Calculated properties

Formula & Symmetry & Case & experimental value & Method & Result \\
\hline
ordered AlAs$_{0.5}$Sb$_{0.5}$ & P$\bar{4}$m2 & - & - & DFT (PBEsol) & C13 46.39 GPa; C33 91.85 GPa; C44 42.20 GPa \\
P & - & sheet & - & revPBE & electron affinity (EA) 4.02 eV \\
cesium fluoride (CsF) & P6$_{3}$/mmc & - & CsF (Fm-3m): band gap 10.0 eV & B3PW91 & computed E$_{g}$ 7.10 eV \\
yttrium iodide (YI$_{3}$) & - & freestanding sheet, at the lattice parameters of SbI$_{3}$ & - & DFT-LDA & electron affinity (EA) 3.94 eV \\